Simulation summary

When SrCaMgAsP [Cmc21] is calculated with PET-OMat-S+D3(BJ) (machine-learned potential), the energy of formation is -1.11 eV per atom.
When As$_{2}$S$_{2}$Te [R3m] is calculated with r2SCAN+SOC (remark: doubtful: it includes the strain energy of another functional's geometry), the energy of formation is -0.03 eV per atom.
We ran PET-MAD-S 1.6 (machine-learned potential) on SrPt2 [Fd-3m] and found that its energy of formation is -0.96 eV per atom.
When RbLiCdF6 [P312] is calculated with HSE06, the energy of formation is -1.80 eV per atom.
When AgAs$_{2}$CuGa$_{4}$S$_{4}$ [C222] is calculated with r2SCAN, the energy of formation is -0.57 eV per atom.
We ran PET-MAD-S 1.6 (machine-learned potential) on Rb3TaTe2Po2 [Fmm2] and found that its energy of formation is -0.86 eV per atom.
When SrVAsO6 [P312] is calculated with r2SCAN+rVV10, the energy of formation is -2.37 eV per atom.
When MgPbSSe [R3m] is calculated with r2SCAN, the energy of formation is -1.06 eV per atom.